Calculated properties

[rev-vdW-DF2] antiparallel bilayer ZrSe2 with AbC AcB stacking, under a vertical pressure of 8 GPa, sites lettered from the bottom, anions in capitals (remark: not checked against measurements): change in electrostatic potential from the bottom vacuum to the top vacuum = 81.8 mV, interlayer shear mode of rigid layers = 28.6 1/cm, layer-breathing mode (LBM) frequency for rigid layers = 66.6 1/cm, atom-averaged electrostatic potential of the upper layer minus that of the lower layer = 59.6 mV
[HISS] bixbyite In2O3 in Ia-3, vacancy of O next to interstitial H, net spin 1 μB at charge +2 and 0 μB at charge +1, in a metastable form at charge +1 (remark: one charge is never the lowest (negative U); the pair isn't bound at some charges; the host also self-traps holes; such barriers missed their lab check, and real ones can be far lower): Eb,p (classical, CC diagram, q = +1 before capture) = 1.27 eV